crystal & system & method & remark & transition-state level on the energy profile, with the gas-phase reactant as zero [eV] \\
\hline
the reaction chd* → cyclo[CH2CHCHCHCHCH]* + H* on Ru(0001) precovered with 2.5 acac per nm² & 1.59 nm² cell, acac: acetylacetonate, chd: 1,3-cyclohexadiene & r²SCAN+rVV10//rev-vdW-DF2 & the same calculation in rev-vdW-DF2 missed its lab check on clean surfaces' barriers; any barrier to entering the layer is left out & -1.55 \\
CH$_{3}$CH$_{2}$OH* → CH$_{3}$CH$_{2}$O* + H* on Mo(110) precovered with 4.5 N(CH$_{3}$)$_{2}$/nm² & supercell area of 1.12 nm² & RPBE//rev-vdW-DF2 & the layer rearranges into a higher form than its reference, and a lower one may exist; any barrier to entering the layer is left out & 1.17 \\
reaction Rh(Me-amd)(CO)2* → Rh(Me-amd)(CO)* + CO* on Rh(111) precovered with 5.1 C2H5 per nm² & 1.57 nm² cell, Me-amd: N,N'-dimethylacetamidinate & optB88-vdW//rev-vdW-DF2 & the same calculation in rev-vdW-DF2 missed its lab check on clean surfaces' barriers; any barrier to entering the layer is left out & -1.48 \\